Compound & Case & Functional & Remark & Result \\
\hline
bare Ru(0001) & reaction RuO4 → RuO3* + O* at a full inhibitor layer of methanethiol (bound by MeSH → CH3S* + ½ H2; 6.3 per nm²), 1.57 nm² cell & r²SCAN+rVV10 & not checked against measurements; an unconfirmed saddle; other bonds change too; the inhibitors move aside, over an unknown barrier & transition-state energy (relative to the separated reactants) -3.09 eV; shift of the transition-state energy by the inhibitor (inhibited less uninhibited surface, each at its best site) 2.18 eV \\
substitutional Si on the Hf site in freestanding 1T-HfS2 monolayer & - & r²SCAN+rVV10 & - & most stable charge with Fermi level in mid gap 0.00 e \\
β-Si3N4 & magnesium incorporated on the silicon sublattice next to a nitrogen vacancy defect, charge -1, on the N site with 3 Si at 1.73 Å, atom: Si with 3 N at 1.74 to 1.77 Å, 1.6 Å from the defect & HSE06 ΔSCF on r²SCAN geometries & such values missed their lab check; the frozen core may make Si's shifts 10 to 20% too large & core-level Si 2p binding-energy shift (relative to the perfect crystal) -0.47 eV \\
surface reaction Co(CO)4(ad) → Co(CO)3(ad) + CO(ad) on Si-terminated CoSi2(111) after deposition of 16.1 Si atoms/nm² & slab area 1.12 × 10⁻¹⁴ cm² per cell & r²SCAN+rVV10//rev-vdW-DF2 & the same calculation in rev-vdW-DF2 missed its lab check on clean surfaces' barriers; the barrier may be too high, as the path starts above the reactants' lowest state & activation barrier from the adsorbed reactant 0.76 eV; reverse activation barrier from the separately adsorbed products 0.22 eV; energy of the transition state relative to the gas-phase reactant -0.95 eV \\